{"formula": "the gas-phase dissociative electron attachment e⁻ + WHCl → WH + Cl⁻", "xc": "B2GP-PLYP-D3(BJ)//ωB97X-D3(BJ)", "remark": "not checked against measurements", "0 K thermochemical limit for the reaction [eV]": 0.93}
{"formula": "P substitutional at the Se site of freestanding single-layer 1T-HfSe2", "xc": "r2SCAN+rVV10", "remark": "such values missed their lab check", "ε(−/+) − E_v [eV]": -0.09, "E_c − ε(−/+) [eV]": 1.04, "(+1/-1) charge transition level relative to the vacuum level [eV]": -5.99}
{"formula": "polar orthorhombic (Pca21) HfO2 with Mg on 3.12% of the cation sites and compensating vacancies on 1.56% of the O sites", "case": "(001) thin film under -1% biaxial strain, one quasirandom Hf31MgO63 supercell", "xc": "r2SCAN+rVV10", "remark": "not checked against measurements", "average clamped static dielectric constant": 20.0, "ε_zz^S (static, z along the film normal)": 21.2, "mean optical dielectric constant": 4.67, "static dielectric constant along the long a axis at fixed strain": 17.8, "clamped static relative permittivity along b": 21.0, "static dielectric tensor component ε_33 at fixed strain, with 3 along the polar axis c": 21.2}
{"formula": "reaction Ru(PhEt)(chd)* → Ru(chd)* + PhEt* on Ru(0001) precovered with 5.0 O per nm²", "case": "1.59 nm² cell, PhEt: ethylbenzene, chd: 1,3-cyclohexadiene", "xc": "harmonic transition-state theory on optB88-vdW//rev-vdW-DF2", "remark": "the same calculation in rev-vdW-DF2 missed its lab check on clean surfaces' barriers; DFT didn't follow the whole path; the saddle is mainly another motion than the bond's breaking; may be too fast, as any rise to the separated fragments isn't counted", "log10 of the forward rate coefficient in s⁻¹ at 200 °C": 2.3, "log10 of the forward rate coefficient in s⁻¹ at 300 °C": 4.2, "log10 of the forward rate coefficient in s⁻¹ at 400 °C": 5.5}
{"formula": "V_O defect in amorphous In-Ga-Zn oxide, In/Ga/Zn = 5/1/3", "case": "5-site average, 3 In + 1 Zn around O", "xc": "HSE06", "remark": "a learned potential made the glass; probably too shallow; leaves out levels buried in the valence band; some of its traps are shallow in r2SCAN, and may ionise in a larger cell", "occupied defect Kohn–Sham eigenvalue relative to the CBM, charge 0 [eV]": -0.75}
{"formula": "deposition of NbSi2(s) from NbBr5(g) and 13/2 SiH2I2(g), releasing 5/4 SiBr4(g), 13/4 SiI4(g) and 13/2 H2(g)", "xc": "CCSD(T) with measured sublimation enthalpies and rev-vdW-DF2's formation energy of the solid", "ΔH_rxn(298 K) [eV]": -3.12}
{"formula": "dissociation of SnOI2 into SnI2 and O in the gas phase", "xc": "ωB97M-V//ωB97X-D3(BJ)", "remark": "not checked against measurements", "bond dissociation energy D_0 [eV]": 2.45}
{"formula": "adsorption structure of AlCl3 on bare, non-hydroxylated α-MoO3(010)", "case": "non-dissociative adsorption, θ = 0.77 nm⁻²", "xc": "r2SCAN+rVV10", "closest bonding distance of adsorbate Al to surface O [Å]": 1.89, "maximum change in Al–Cl bond length upon adsorption [Å]": 0.048}
{"formula": "AlN(0001), with NH2 on three in four of the top Al atoms and NH3 on the rest, after replacing 6.0 NH2 per nm² by Br", "case": "1.00 nm² cell", "xc": "rev-vdW-DF2//r2SCAN+rVV10", "remark": "a rebuilt layer, which a real surface needn't reach; the polar slab has an unscreened field", "vacuum potential energy step change from the unmodified surface, relative to the deep-slab potential [eV]": 1.52}
{"formula": "bare W(110) slab", "case": "surface W atom (bonded to 10 W, and to C of the adsorbate; level with the adsorbate-free surface's top heavy atom) beside intact adsorbed 1,2,4-triazole, 0.88 nm⁻² coverage", "xc": "r2SCAN+rVV10", "shortest W–W bond [Å]": 2.69, "longest W–W bond length [Å]": 3.18, "bond length between surface W and adsorbate C [Å]": 2.38}
{"formula": "neutral H atom interacting with a neutral N atom in vacuum", "case": "most stable electronic state found, E = 0 for the dissociated atoms", "xc": "scalar-relativistic PBE0", "remark": "not checked against measurements", "interaction potential at an internuclear distance of 0.25 Å [eV]": 140.2, "interaction potential at an internuclear distance of 0.3 Å [eV]": 94.72, "interaction potential at an internuclear distance of 0.35 Å [eV]": 64.58, "interaction potential at an internuclear distance of 0.4 Å [eV]": 44.03, "interaction potential at an internuclear distance of 0.45 Å [eV]": 29.74, "interaction potential at an internuclear distance of 0.5 Å [eV]": 19.68}
{"formula": "gas-phase ion-pair dissociation e⁻ + HCOCl → ClCO⁺ + H⁻ + e⁻", "xc": "PBE0-D3(BJ)//ωB97X-D3(BJ)", "remark": "not checked against measurements", "0 K thermochemical limit for the reaction [eV]": 11.62}
{"formula": "interstitial W inside the layer in free-standing monolayer WSe2 (2H) under 2% biaxial compression", "xc": "HSE06", "remark": "the same atoms are lower as another defect; not checked against measurements", "ΔH_f(q = 0) vs bcc W [eV]": 6.86, "defect formation energy in the neutral charge state, W-rich limit [eV]": 6.86, "defect formation energy in the neutral charge state, Se-rich limit [eV]": 8.77}
{"formula": "alpha-quartz SiO2", "sg": "P3221", "case": "interstitial C, net spin 1 μB at charge +1 and 0 μB at charge 0", "xc": "DD-r2SCAN", "remark": "one charge is never the lowest (negative U); the same atoms are lower as another defect; such values missed their lab check", "emission linewidth at 0 K for electron capture by the +1 charge state [eV]": 0.76, "0 K emission peak width (FWHM) for capture of a VBM hole by the 0 charge state [eV]": 0.71}
{"formula": "free-standing (0001) film of 4 cation layers cut from hexagonal (P-3m1) La2O3", "case": "5 H2O adsorbed per side per 53 Å², (2×2) surface unit cell, indices of the 3.9 × 3.9 × 6.1 Å bulk cell", "xc": "one-shot HSE06 on r2SCAN+rVV10 orbitals and geometries", "remark": "not checked against measurements; the film left that phase as it relaxed, and what it became depends on the search; the phase may yet survive in DFT", "slab energy in excess of the bulk crystal and free H2O at 0 K, divided by the total area of both surfaces [J m-2]": -0.917, "energy relative to the bulk hexagonal (P-3m1) phase and free H2O at 0 K [meV per cation]": -382.5}
{"formula": "amorphous In2O3 containing an H_i defect", "case": "mean across sites", "xc": "HISS", "remark": "a learned potential made the glass; leaves out levels buried in the valence band, so may be too shallow", "occupied H single-particle level referenced to the conduction band edge, charge -1 [eV]": -2.33}